First-principles data

Q: What does HSE06+D3 give for a sheet of Ga4TeS3 (Cm) (1 layer) (remark: doubtful)?
A: The conduction band minimum below the vacuum level is 3.41 eV.

Q: What does PBEsol give for the (112̄0) face of ZnRbP (P6₃/mmc, #194) (film 10.1 angstroms in thickness)?
A: The surface energy is 0.48 J/m2.

Task: estimate the HSE06 result for the (100) face of perovskite lanthanum titanium trioxide (Pnma, #62) (film 8.4 angstroms in thickness).
Answer: computed E_gap 0.00 eV
In the lab, bulk LaTiO3 (orthorhombic perovskite, Pnma) shows a band gap of 0.2 eV (Mott gap).

Q: What does MACE-MPA-0 (machine-learned potential) give for Cu₈Cr (I4/mmm, #139)?
A: The elastic stiffness coefficient c44 is 78.19 GPa, the VRH Poisson's ratio is 0.353, the longitudinal sound speed in the polycrystalline material is 4.676 km s⁻¹, the v_t (polycrystal) is 2.231 km s⁻¹ and the Debye temperature (elastic) is 322.9 K.

Q: What does PBEsol+SOC give for CuNpRbS₃ (Cmcm, #63)?
A: The magnetic moment per atom is 0.44 Bohr magnetons per atom.

Q: What does LDA give for a neutral C vacancy (next to 4 Sn) in Sn2Si2CGe3 (Cmm2) (32-atom cell, from the pure elements)?
A: The formation energy E_f is -1.24 eV.

Task: estimate the r2SCAN+D4 result for the (11-20) surface of MgS2 (R-3m) (5.9 Å film).
Answer: conduction band minimum below the vacuum level 3.56 eV

Task: estimate the LDA result for a Mo-for-Co substitution (MoCo) in fluorite-type cobalt disilicide (1/8 substitution) (remark: doubtful: it includes the strain energy of another functional's geometry).
Answer: substitution energy 2.42 eV

Q: What does PET-MAD-S 1.6 (machine-learned potential) give for GaMg₂AuCa (Fmm2, #42)?
A: The B_0 is 56 GPa.

Task: estimate the v2-sregTM result for the (112̄0) face of SnTaSe₂ (P6₃/mmc, #194) (film 8.5 angstroms in thickness) (remark: doubtful).
Answer: density of states N(E) averaged over approximately E_F ± 0.2 eV 0.336 states/eV per atom

Q: What does HSEsol give for the (112̄0) face of InKH (R3̄m, #166) (film 10.2 angstroms in thickness) (remark: doubtful: it includes the strain energy of another functional's geometry)?
A: The surface energy is 0.45 J/m2.

Task: estimate the r2SCAN result for a neutral Pd-on-Au antisite in Pd2AuAg2In2 (C2/m) (28-atom cell, from the pure elements).
Answer: formation energy E_f -0.38 eV

Q: What does MACE-MPA-0 (machine-learned potential) give for TaYN₂O (Pmc2₁, #26)?
A: The formation energy from the elements is -2.01 eV/atom.

Task: estimate the r2SCAN+D3(BJ) result for the (110) face of ordered MgZr₀.₅Ti₀.₅ (P4mm, #99) (film 6.3 angstroms in thickness).
Answer: density of states N(E) averaged over approximately E_F ± 0.2 eV 1.397 states/eV per atom

Q: What does r2SCAN+D3(BJ) give for the neutral Hf vacancy (VHf) in Hf₂Sc₂N₃ (P1̄, #2) (28-site supercell)?
A: The density of states N(E) averaged over approximately E_F ± 0.4 eV is 0.318 states/eV per atom.

Q: What does mTASK give for TaNa₂CsSe₄ (I4̄2m, #121)?
A: The conduction-band effective mass is 1.36 m_e.

Q: What does HSE06 give for AgLa₃O₆ (P2/m, #10)?
A: The atomic volume is 15.4 Å³ per atom.

Task: estimate the HSE06 result for the neutral Mg vacancy (VMg) in Au₂MgCa (P4/mmm, #123) (32-site supercell).
Answer: density of states N(E) averaged over approximately E_F ± 0.4 eV 0.343 states/eV per atom

Task: estimate the r2SCAN+D3(BJ)-ATM result for a Ti-for-Hf substitution (TiHf) (12-fold site) in a sheet of HfSTe (1/12 substitution).
Answer: work function 5.04 eV

Q: What does HSE06 give for the (010) face of VCsCl₆ (C2/m, #12) (film 17.2 angstroms in thickness)?
A: The IP is 7.99 eV.

Task: estimate the PBEsol result for the (110) face of IrRu₂Si₃ (P4/mmm, #123) (film 4.2 angstroms in thickness).
Answer: computed E_gap 0.00 eV

Q: What does LDA give for the (010) surface of MnFe4Ni (Amm2) (7.1 Å film)?
A: The magnetic moment per atom is 2.12 Bohr magnetons per atom.

Task: estimate the r2SCAN+rVV10 result for the (101̄1) face of RaAs₂O₆ (P3̄1m, #162) (film 3.5 angstroms in thickness).
Answer: IP 6.95 eV

Task: estimate the MACE-MPA-0 (machine-learned potential) result for NiLuYbBaO₅ (Imm2, #44).
Answer: B_0 120 GPa